Calculated properties

1. nitrogen-vacancy–hydrogen complex near the interface of Al2O3-capped Al0.25Ga0.75N(0001), 1.5 Å into the Al0.25Ga0.75N from interface 1, the Ga face, (0001), of Al0.25Ga0.75N against Al2O3: HISS (remark: one site in one model; shallow levels aren't counted; the passivant doesn't stay bonded at the defect; includes a wider rearrangement of the stack; its depth differs with its charge) stable charge state at the VBM of Al0.25Ga0.75N 4 e, thermodynamically stable charge state at E_F = E_CBM in Al0.25Ga0.75N -2 e
2. near-interface V_Al, SiO2 on the polar faces of Al0.25Ga0.75N, 5.9 Å into the Al0.25Ga0.75N from interface 1, the metal face, (0001), of Al0.25Ga0.75N against SiO2, at a site bonded to 4 N: DFT-HSE06 (remark: one site in one model; shallow levels aren't counted; the defect moves or rebonds away from this site; includes a wider rearrangement of the stack; a broken-symmetry spin state) stable charge state at the VBM of Al0.25Ga0.75N 4 e, thermodynamically stable charge state at E_F = E_CBM in Al0.25Ga0.75N -3 e
3. an Al dangling bond (backed by three N) with Ge in place of the Al near the interface of Si3N4 on the polar faces of Al0.25Ga0.75N, 0.7 Å into the Al0.25Ga0.75N from interface 1, the metal face, (0001), of Al0.25Ga0.75N against Si3N4: TASK (remark: one site in one model; shallow levels aren't counted; the defect moves or rebonds away from this site) stable charge state at the VBM of Al0.25Ga0.75N 2 e, thermodynamically stable charge state at E_F = E_CBM in Al0.25Ga0.75N 0.00 e